Simulation summary

DD-PBE0 + transition-state theory with r²SCAN prefactors predicts that H_i in a melt-quenched a-InGaZnO₄ model, dT/dt = -3 K/ps during the quench (168-atom model no. 6) (remark: a learned potential made the glass; the activation energy is too high, to judge by measurements) has a lg(D / cm² s⁻¹) at 100 °C for q = +1 of -22.1, a lg(D / cm² s⁻¹) at 200 °C for q = +1 of -17.6, a lg(D / cm² s⁻¹) at 300 °C for q = +1 of -14.6 and a lg(D / cm² s⁻¹) at 400 °C for q = +1 of -12.5.